We ran DFT-r2SCAN on the orthorhombic ErSiH (001) surface [Cmcm, No. 63] and found that its work function is 3.52 eV.